Calculated properties

r2SCAN+rVV10 gives a 4-atom Nb cluster on bare monoclinic HfO2(-111) (lowest form found, unreacted with the surface) (remark: this method missed its lab check) an E_f/atom, referenced to the bulk metal of 2.04 eV, a per-atom atomization energy of the supported cluster, to free atoms and the bare surface of 4.72 eV and a binding energy relative to separate adsorbed clusters of 2 and 2 atoms (positive if bound) of 2.86 eV.
rev-vdW-DF2 gives the Ta_3 cluster supported on bare rutile TiO2(110) (most stable cluster geometry obtained, surface reaction not included) (remark: the same calculation in r2SCAN+rVV10 missed its lab check; rests on an intact structure that is metastable against reacting with the surface; a cluster changed between flat and heaped in this method; depends on the slab's thickness) an E_f/atom, referenced to the bulk metal of 1.94 eV and a per-atom atomization energy of the supported cluster, to free atoms and the bare surface of 6.32 eV.
RPBE predicts that Pd_2/NiAl(110) (clean surface) (most stable cluster geometry obtained, surface reaction not included) (remark: the same calculation in r2SCAN+rVV10 missed its lab check; this method wrongly makes the bulk metal magnetic) has an E_f/atom, referenced to the bulk metal of -0.14 eV.
r2SCAN+rVV10 predicts that a 2-atom Pd cluster on Al(111) (lowest form found, unreacted with the surface) (remark: this method missed its lab check; this method wrongly makes the bulk metal magnetic) has an E_f/atom, referenced to the bulk metal of -0.24 eV.
PBEsol gives a 3-atom Nb cluster on CH3-terminated Si(111), with one CH3 per top-layer Si atom (most stable cluster geometry obtained, surface reaction not included) (remark: the same calculation in r2SCAN+rVV10 missed its lab check; rests on an intact structure that is metastable against reacting with the surface) an E_f/atom, referenced to the bulk metal of 3.95 eV.
rev-vdW-DF2 gives a 5-atom Ni cluster on α-cristobalite SiO2(101) with 2.4 OSiMe3 and 2.4 OH per nm² (lowest form found, unreacted with the surface) (remark: the same calculation in r2SCAN+rVV10 missed its lab check; may include a change of the surface itself; an atom lies within the surface; rests on an intact structure that is metastable against reacting with the surface) an E_f/atom, referenced to the bulk metal of 2.15 eV and a binding energy relative to separate adsorbed clusters of 3 and 2 atoms (positive if bound) of 2.40 eV.